First-principles data

Task: estimate the DFT (r2SCAN) result for S6 Sc1 Tm3 (Ia-3).
Answer: formation energy -2.35 eV per atom

Q: What does r2SCAN+U give for Co1 O5 Sr2 Y1 (P-1)?
A: The formation energy is -2.82 eV per atom.

Q: What does r2SCAN+U give for Cu1 O8 Os3 (Cmmm)?
A: The formation energy is -1.14 eV per atom.

Task: estimate the r2SCAN+rVV10 result for Ga1 O2 Sn1 (P6<sub>3</sub>/mmc).
Answer: formation energy -1.40 eV per atom

Task: estimate the r2SCAN+rVV10 result for Y3S5 (P21/c).
Answer: formation energy -2.24 eV per atom

Q: What does r2SCAN+rVV10 give for indium(III) antimonide-IV (Cmcm)?
A: The formation energy is -0.07 eV per atom.
In the lab, InSb (zincblende, F-43m) shows a formation enthalpy of -30.5 kJ/mol, or -0.158 eV/atom (300 K).

Q: What does r2SCAN+U give for O5 Ru2 V1 (P2<sub>1</sub>/c)?
A: The formation energy is -1.60 eV per atom.

Q: What does r2SCAN+rVV10 give for As2 Ba1 Sn2 (P6<sub>3</sub>/mmc)?
A: The formation energy is -0.65 eV per atom.